Computed values

Within r²SCAN+D3(BJ), InGaSSe in R3m is found to have a hole mass (harmonic mean over directions) of 0.331 m_e.

Within DFT-r2SCAN, HfNb3PdIn in P1 is found to have a lowest optical phonon at the zone centre (negative if imaginary) of 54.45 cm⁻¹.